Calculated properties

pure-silica chabazite (SiO2) [R-3m, no. 166] by r2SCAN → Si c-axis RMS displacement at 298 K 0.097 angstrom, rms displacement of Si perpendicular to c at 298 K 0.086 angstrom, O c-axis RMS displacement at 298 K 0.150 angstrom, rms displacement of O perpendicular to c at 298 K 0.137 angstrom
monoclinic ErMoO4F [P2_1/c, no. 14] by r2SCAN → r.m.s. amplitude of vibration of oxygen parallel to the a axis at 298 K 0.104 angstrom, O rms displacement from equilibrium along b, ⟨u_b²⟩^(1/2), at 298 K 0.101 angstrom, O c-axis RMS displacement at 298 K 0.101 angstrom, r.m.s. amplitude of vibration of fluorine parallel to the a axis at 298 K 0.105 angstrom, F rms displacement from equilibrium along b, ⟨u_b²⟩^(1/2), at 298 K 0.097 angstrom, F c-axis RMS displacement at 298 K 0.092 angstrom
triclinic WO3 [P-1], electrons by r²SCAN with spin–orbit coupling → Seebeck coefficient S at T = 600 K and doping concentration 1e+18 cm⁻³ -625 μV K⁻¹, Seebeck coefficient S at T = 600 K and doping concentration 1e+19 cm⁻³ -427 μV K⁻¹, Seebeck coefficient S at T = 600 K and doping concentration 1e+20 cm⁻³ -229 μV K⁻¹, Seebeck coefficient S at T = 600 K and doping concentration 1e+21 cm⁻³ -63 μV K⁻¹
orthorhombic Rb2NaAlAs2 [Ibam, no. 72] by r²SCAN+rVV10 → Al–As nearest-neighbor distance 2.54 angstrom, Na–As nearest-neighbor distance 2.95 angstrom, Rb–As nearest-neighbor distance 3.46 angstrom
monoclinic LaYO3 (lanthanum yttrium oxide) [C2, no. 5] by r2SCAN (remark: signs depend on the cell's orientation) → r52 0.04 pm/V, r63 0.00 pm/V
orthorhombic GeO (germanium monoxide) [P2_12_12_1, no. 19] by r2SCAN (remark: without LO-TO splitting) → maximum zone-center phonon frequency (no LO-TO splitting) 661 cm⁻¹
tetragonal CuGa5S8 [P-42m, no. 111], temperature: 300 K by r2SCAN → wavenumber below which modes carry 50% of the heat in a polycrystal with 100 nm grains 62 cm⁻¹, wavenumber below which modes carry 90% of the heat in a polycrystal with 100 nm grains 119 cm⁻¹
orthorhombic Cu2SiSe3 [Cmc2_1, no. 36] by r2SCAN → highest thickness-shear piezoelectric coupling K² 0.2 %, largest effective transverse piezoelectric coefficient of a clamped film 0.15 C m⁻², maximum piezoelectric energy-harvesting figure of merit (FOM) 0.2 GPa
orthorhombic LiCaSb [Pnma, no. 62], temperature: 600 K by r2SCAN → median free path ℓ of the phonons that carry heat 15 nm, median group velocity of heat-carrying phonons 2.4 km s⁻¹, median lifetime of heat-carrying phonons 6.0 ps
monoclinic Sr2BiInO6 [P2_1/c, no. 14], temperature: 600 K by r2SCAN → frequency at which the normalised accumulated lattice thermal conductivity reaches 50% 56 cm⁻¹, frequency at which the normalised accumulated lattice thermal conductivity reaches 90% 241 cm⁻¹
Nd2TeS2 [P-3m1] by r²SCAN+rVV10 → Nd–S nearest-neighbor distance 2.78 angstrom, Nd–Te nearest-neighbor distance 3.38 angstrom
Sr4AsPBr2 [P2/m], at 300 K by r²SCAN+rVV10 → wavenumber below which modes carry 50% of the heat in a polycrystal with 100 nm grains 56 cm⁻¹, wavenumber below which modes carry 90% of the heat in a polycrystal with 100 nm grains 128 cm⁻¹
YP5 [P21/m], at 600 K by r2SCAN → third-order anharmonic force in classically sampled thermal configurations as a percent of the harmonic force 23, % of heat-carrying phonon scattering from 4ph processes 7, 100 × κC/(κP + κC) 4
triclinic Ba2ZnSc(BO3)3 [P-1, no. 2], hole transport by r²SCAN with spin–orbit coupling (remark: The holes are so heavy that they may hop rather than move in bands, which the calculation assumes) → Seebeck coefficient S at T = 300 K and doping concentration 1e+18 cm⁻³ 746 μV K⁻¹, Seebeck coefficient S at T = 300 K and doping concentration 1e+19 cm⁻³ 547 μV K⁻¹, Seebeck coefficient S at T = 300 K and doping concentration 1e+20 cm⁻³ 348 μV K⁻¹, Seebeck coefficient S at T = 300 K and doping concentration 1e+21 cm⁻³ 147 μV K⁻¹
monoclinic CuGaSeS [Cc, no. 9], temperature: 600 K by r2SCAN → median free path ℓ of the phonons that carry heat 68 nm, median group velocity of heat-carrying phonons 2.5 km s⁻¹, median lifetime of heat-carrying phonons 27 ps
Hf2ZrGeO8 [I-42m], electrons by r²SCAN with spin–orbit coupling → Seebeck coefficient S at T = 600 K and doping concentration 1e+18 cm⁻³ -805 μV K⁻¹, Seebeck coefficient S at T = 600 K and doping concentration 1e+19 cm⁻³ -606 μV K⁻¹, Seebeck coefficient S at T = 600 K and doping concentration 1e+20 cm⁻³ -408 μV K⁻¹, Seebeck coefficient S at T = 600 K and doping concentration 1e+21 cm⁻³ -209 μV K⁻¹
trigonal BaBiRuO6 [P312, no. 149] by r²SCAN and HSE06 (remark: signs depend on the cell's orientation) → e14 0.04 C m⁻², e22 0.35 C m⁻²
tetragonal Mg2Rh5BeB2 [P4/mbm, no. 127], hole transport by r²SCAN with spin–orbit coupling (remark: The undoped crystal's own electrons and holes change the coefficient by 10 μV/K or more up to 10²¹ per cm³ at 300 K, up to 10²¹ at 600 K and up to 10²¹ at 900 K, and the second set's often at heavier doping and lower temperature too. Those values hang on the overlap, and on giving electrons and holes the same relaxation time. r2SCAN can close a real gap) → Seebeck coefficient S at T = 900 K and doping concentration 1e+18 cm⁻³ 7 μV K⁻¹, Seebeck coefficient S at T = 900 K and doping concentration 1e+19 cm⁻³ 7 μV K⁻¹, Seebeck coefficient S at T = 900 K and doping concentration 1e+20 cm⁻³ 7 μV K⁻¹, Seebeck coefficient S at T = 900 K and doping concentration 1e+21 cm⁻³ 6 μV K⁻¹
rhombohedral CsYbS2 [R-3m, no. 166] by r²SCAN+rVV10 → total DOS at the Fermi energy calculated with SOC 0.47 per eV per atom
E-type Ho2Si2O7 [Pnma, no. 62] by r2SCAN → constant-volume specific heat (Cv, 298 K) 0.378 J g⁻¹ K⁻¹
V6Ni16Si7 G-phase by r2SCAN → vibrational contribution to the free energy at 50 K 45 meV/atom, vibrational contribution to the free energy at 100 K 43 meV/atom, vibrational contribution to the free energy at 200 K 31 meV/atom, vibrational contribution to the free energy at 298 K 10 meV/atom, vibrational contribution to the free energy at 600 K -96 meV/atom, vibrational contribution to the free energy at 1000 K -295 meV/atom
rhombohedral Ba7Mn(BO3)6 [R-3, no. 148] by r²SCAN+U and HSE06 → highest polar longitudinal optical phonon frequency 1336 cm⁻¹
Ruddlesden-Popper Ba2SnO4 [I4/mmm], at 300 K by r2SCAN → phonon thermal conductivity 6.1 W/m·K, κ_lat without phonon-isotope scattering 6.1 W/m·K, lattice thermal conductivity including grain-boundary scattering (100 nm grains) 3.9 W/m·K, lattice component of thermal diffusivity 2.9 mm²/s, volumetric heat capacity at constant volume 2.14 MJ/(m³ K), heat-capacity-weighted anharmonic phonon linewidth as a percentage of frequency 2.3
monoclinic Ca3Hf2ZrN6 [C2/m, no. 12], temperature: 600 K by r2SCAN → lattice thermal conductivity κL in the a direction 5.3 W/m·K, phonon thermal conductivity along b 5.0 W/m·K, LTC along the c-axis 3.6 W/m·K
cubic Tl3TaS4 [I-43m, no. 217], conduction-band electrons by HSE06 with spin–orbit coupling → Seebeck coefficient S at T = 600 K and doping concentration 1e+18 cm⁻³ -595 μV K⁻¹, Seebeck coefficient S at T = 600 K and doping concentration 1e+19 cm⁻³ -398 μV K⁻¹, Seebeck coefficient S at T = 600 K and doping concentration 1e+20 cm⁻³ -211 μV K⁻¹, Seebeck coefficient S at T = 600 K and doping concentration 1e+21 cm⁻³ -95 μV K⁻¹
Tb3GaO6 [Cmc21] by r2SCAN → n (E ∥ a) 1.967, refractive index for light polarized along the b axis 1.962, refractive index nc (E ∥ c) 1.999
monoclinic MnSc2Se2S2 [Cm, no. 8], temperature: 300 K by r2SCAN → phonon thermal conductivity 2.6 W/m·K, κ_lat without phonon-isotope scattering 2.6 W/m·K, lattice thermal conductivity including grain-boundary scattering (100 nm grains) 2.0 W/m·K, lattice component of thermal diffusivity 1.5 mm²/s, volumetric heat capacity at constant volume 1.78 MJ/(m³ K), heat-capacity-weighted anharmonic phonon linewidth as a percentage of frequency 2.4
orthorhombic BaLaGa3O7 [Cmm2, no. 35], temperature: 300 K by r2SCAN → third-order anharmonic force in classically sampled thermal configurations as a percent of the harmonic force 17, % of heat-carrying phonon scattering from 4ph processes 16, 100 × κC/(κP + κC) 28
trigonal K3ScSb2O6 [P-3m1, no. 164] by r2SCAN (remark: without LO-TO splitting) → maximum zone-center phonon frequency (no LO-TO splitting) 803 cm⁻¹
tetragonal Nb4CrSi3 [I4/mcm, no. 140] by r2SCAN → maximum phonon frequency 470 cm⁻¹, first moment of the normalized phonon density of states 246 cm⁻¹, Debye temperature θD from the average phonon frequency 472 K, largest phonon DOS gap 20 cm⁻¹, vibrational energy at 0 K 45.8 meV/atom, constant-volume specific heat (Cv, 298 K) 0.346 J g⁻¹ K⁻¹
SrGaTaO5 [C2/c], at 600 K by r2SCAN → median free path ℓ of the phonons that carry heat 7.6 nm, median group velocity of heat-carrying phonons 2.8 km s⁻¹, median lifetime of heat-carrying phonons 2.5 ps
orthorhombic Ca3Pd [Pnma, no. 62] by r2SCAN → unscreened plasma frequency 2.7 eV, RMS Fermi speed 0.40 ×10⁶ m/s, logarithmic average phonon frequency ω_log 9.2 meV, λ-weighted rms phonon frequency √⟨ω²⟩ 13 meV, product λ⟨ω²⟩ of electron-phonon coupling strength and mean-square phonon energy 25 meV², phonon energy at which the cumulative electron-phonon coupling λ(ω) reaches half its total 9.2 meV